Computed values

* AlCp adsorbed on Al/Cu-terminated θ-CuAl2(101): detailed balance with unit sticking on RPBE//rev-vdW-DF2 (remark: the same calculation in rev-vdW-DF2 missed its lab check on binding energies) desorption rate constant at 200 °C, log10(k/s⁻¹) 4.7, desorption rate constant at 300 °C, log10(k/s⁻¹) 6.6, desorption rate constant at 400 °C, log10(k/s⁻¹) 7.9
* AlH2Cp adsorbed on Al-terminated D023-ZrAl3(110): detailed balance with unit sticking on RPBE//rev-vdW-DF2 (remark: the same calculation in rev-vdW-DF2 missed its lab check on binding energies) desorption rate constant at 200 °C, log10(k/s⁻¹) 2.1, desorption rate constant at 300 °C, log10(k/s⁻¹) 4.9, desorption rate constant at 400 °C, log10(k/s⁻¹) 6.8
* Al(N(CH₃)₂)2Cl/Ni₂Al₃(10-11) (Al-terminated): detailed balance with unit sticking on RPBE//rev-vdW-DF2 (remark: the same calculation in rev-vdW-DF2 missed its lab check on binding energies) desorption rate constant at 200 °C, log10(k/s⁻¹) 0.6, desorption rate constant at 300 °C, log10(k/s⁻¹) 4.0, desorption rate constant at 400 °C, log10(k/s⁻¹) 6.3
* Si₂Cl₆ on the Mo/Si-terminated (110) surface of tetragonal MoSi₂: detailed balance with unit sticking on rev-vdW-DF2 (remark: this method missed its lab check on binding energies) desorption rate constant at 200 °C, log10(k/s⁻¹) -4.3, desorption rate constant at 300 °C, log10(k/s⁻¹) -0.5, desorption rate constant at 400 °C, log10(k/s⁻¹) 2.0
* CH₃C(CH₂)CH₃ on Al-terminated NiAl(100): detailed balance with unit sticking on r²SCAN+rVV10//rev-vdW-DF2 (remark: the same calculation in rev-vdW-DF2 missed its lab check on binding energies) desorption rate constant at 200 °C, log10(k/s⁻¹) -0.3, desorption rate constant at 300 °C, log10(k/s⁻¹) 2.8, desorption rate constant at 400 °C, log10(k/s⁻¹) 4.9
* adsorbed HCOOH on Ir(100): detailed balance with unit sticking on rev-vdW-DF2 (remark: this method missed its lab check on binding energies) desorption rate constant at 200 °C, log10(k/s⁻¹) 7.8, desorption rate constant at 300 °C, log10(k/s⁻¹) 9.3, desorption rate constant at 400 °C, log10(k/s⁻¹) 10.3
* Rh(acac)(CO)₂ surface species (acac = 2,4-pentanedionate) on (100)-oriented Rh, acac: acetylacetonate: detailed balance with unit sticking on r²SCAN+rVV10//rev-vdW-DF2 (remark: the same calculation in rev-vdW-DF2 missed its lab check on binding energies) desorption rate constant at 200 °C, log10(k/s⁻¹) -32.2, desorption rate constant at 300 °C, log10(k/s⁻¹) -23.1, desorption rate constant at 400 °C, log10(k/s⁻¹) -16.7
* AlH₂F/RuAl(110) with mixed Al/Ru termination: detailed balance with unit sticking on RPBE//rev-vdW-DF2 (remark: the same calculation in rev-vdW-DF2 missed its lab check on binding energies) desorption rate constant at 200 °C, log10(k/s⁻¹) -18.1, desorption rate constant at 300 °C, log10(k/s⁻¹) -12.1, desorption rate constant at 400 °C, log10(k/s⁻¹) -8.0
* HfF3 adsorbed on Hf/N-terminated HfN(100): detailed balance with unit sticking on rev-vdW-DF2 (remark: this method missed its lab check on binding energies) desorption rate constant at 200 °C, log10(k/s⁻¹) -19.8, desorption rate constant at 300 °C, log10(k/s⁻¹) -13.3, desorption rate constant at 400 °C, log10(k/s⁻¹) -8.7
* Ni(CH₂CHCH₂)₂ on (010)-oriented NiSi with a mixed Ni/Si terminating layer (crystal axes chosen so that b < a < c): detailed balance with unit sticking on rev-vdW-DF2 (remark: this method missed its lab check on binding energies; some starts fell apart, so it may be short-lived) desorption rate constant at 200 °C, log10(k/s⁻¹) -17.1, desorption rate constant at 300 °C, log10(k/s⁻¹) -10.8, desorption rate constant at 400 °C, log10(k/s⁻¹) -6.4
* Al(acac)(CH₃)₂ on the Mo(111) surface, acac: acetylacetonate: detailed balance with unit sticking on rev-vdW-DF2 (remark: this method missed its lab check on binding energies) desorption rate constant at 200 °C, log10(k/s⁻¹) -16.5, desorption rate constant at 300 °C, log10(k/s⁻¹) -10.1, desorption rate constant at 400 °C, log10(k/s⁻¹) -5.6
* cyclo[CH(SiH₃)CHCHCHCH] in the adsorbed state on the (210) facet of HfSi terminated by silicon (Miller indices for b < c < a): detailed balance with unit sticking on r²SCAN+rVV10//rev-vdW-DF2 (remark: the same calculation in rev-vdW-DF2 missed its lab check on binding energies) desorption rate constant at 200 °C, log10(k/s⁻¹) -3.2, desorption rate constant at 300 °C, log10(k/s⁻¹) 0.6, desorption rate constant at 400 °C, log10(k/s⁻¹) 3.2
* adsorbed CH₃C(CH₂)OH on Pt(111): detailed balance with unit sticking on r²SCAN+rVV10//rev-vdW-DF2 (remark: the same calculation in rev-vdW-DF2 missed its lab check on binding energies) desorption rate constant at 200 °C, log10(k/s⁻¹) -0.9, desorption rate constant at 300 °C, log10(k/s⁻¹) 2.4, desorption rate constant at 400 °C, log10(k/s⁻¹) 4.6